Simulation summary

| crystal | case | theory | remark | result |
|---|---|---|---|---|
| second transition state in the aqueous oxidation of the Ge-Ge bond of Ge(OH)2-Ge on an edge of a ten-atom cage cut from germanium and capped with H, as on a (100) face (a cluster model of germanium) by peracetic acid | 3 further explicit waters, etchant at 1 mol/L, multistep oxidation; at this point: H transfer | ωB97M-V/SMD//B3LYP-D4 | - | Ge(central)–Ge(leaving) Wiberg index 0.93; intrinsic atomic orbital partial charge on the central germanium atom 0.91 e; IAO charge q(Ge) of the leaving atom 0.04 e |
| first transition state in the aqueous cleavage of the Ge-Ge bond of Ge(OH)-Ge at a corner of a ten-atom cage cut from germanium and capped with H, as on a (111) face (a cluster model of germanium) by HF | 3 further explicit waters, etchant at 1 mol/L, associative path; at this point: Ge-F forms | ωB97M-V/SMD//B3LYP-D4 | - | Ge(central)–Ge(leaving) Wiberg index 0.96; intrinsic atomic orbital partial charge on the central germanium atom 0.47 e; IAO charge q(Ge) of the leaving atom 0.20 e; bond order (Wiberg) of the nascent Ge–F bond 0.11 |
| third transition state in the aqueous oxidation of the Ge-Ge bond of Ge(OH)2F-GeH3 (a cluster model of germanium) by peracetic acid | 3 further explicit waters, etchant at 1 mol/L, multistep oxidation; at this point: Ge-O forms, Ge-Ge breaks and O-O breaks | ωB97M-V/SMD//B3LYP-D4 | probably too high, as this functional overestimates saddles with a long O-O bond | Ge(central)–Ge(leaving) Wiberg index 0.63; intrinsic atomic orbital partial charge on the central germanium atom 1.47 e; IAO charge q(Ge) of the leaving atom 0.25 e |